DFT results

Crystal; Symmetry; Case; Functional; Calculated largest energy gap near the Fermi level [eV]; Calculated occupied-unoccupied gap [eV]
Pb3SnTe4; Cmmm, orthorhombic; -; CAM-B3LYP; 2.917; 2.917
Ga3Al5Sb8; R3m, rhombohedral; Si on the Ga site (Si_Ga) (site 2 of 3), 11.1% Si doping; r²SCAN+D3(BJ); 0.473; 0.000